First-principles data

| Formula | Symmetry | Method | Result |
|---|---|---|---|
| FeCo3La4O12 | P-1 | r2SCAN+U | local magnetic moment on Fe 3.90 Bohr magnetons |
| GaAu4Ba | C2/m | r²SCAN | Bader volume averaged over Ba sites 25.3 Å³; Bader volume averaged over Au sites 23.6 Å³; Bader volume averaged over Ga sites 15.2 Å³ |
| NpPaCs2Se6 | Fm-3m | r2SCAN+rVV10 | Bader volume averaged over Cs sites 37.4 Å³; Bader volume averaged over Pa sites 19.7 Å³; Bader volume averaged over Np sites 19.9 Å³; Bader volume averaged over Se sites 36.5 Å³ |
| MnMg4S5 | C2/m | r²SCAN | rate of change of the band gap with pressure -36.7 meV/GPa; theoretical slope of Eg versus the natural logarithm of volume 2.96 eV; theoretical volume deformation potential of the minimum direct band gap 2.79 eV; log-log slope of magnetic moment versus volume 0.06; bulk modulus (K) 80.7 GPa |
| La3Ba5Se8 | R-3m | r2SCAN+rVV10 | formation enthalpy -2.32 eV per atom |
| Rb2CdCr2O8·2H2O | P-1 | r²SCAN | hole effective mass at 19° from the c* axis 4.2 m0; hole effective mass along a direction 31° from [1−10] 4.9 m0; hole effective mass at 14° from the b axis 12 m0 |
| Pd3ScLa2Ge4 | P-4m2 | r²SCAN | wavelength of the reflectance dip 560 nm; reflectivity at the dip 46 % |
| CrAlLa2S6 | P2_1/c | HSE | theoretical electronic band gap 1.73 eV |
| In3Ag2Hf3 | Immm | r²SCAN | In 5p electron count per atom (filled states) 2.4; normalized first moment of the occupied In 5p projected density of states about EF -3.19 eV |
| AlV3N | Cmcm | r²SCAN | magnetic moment per atom 0.00 μ_B/atom |
| Ba3Al2SnSi | Imm2 | r²SCAN | absorption cross section per unit volume of a small sphere in water from 400 to 700 nm 13 μm²/μm³; absorption cross section per unit volume of a small sphere in water from 700 to 1350 nm 4.5 μm²/μm³ |
| AuPdTiMg | F-43m | r²SCAN | Bader volume averaged over Mg sites 5.4 Å³; Bader volume averaged over Ti sites 10.5 Å³; Bader volume averaged over Pd sites 23.1 Å³; Bader volume averaged over Au sites 26.5 Å³ |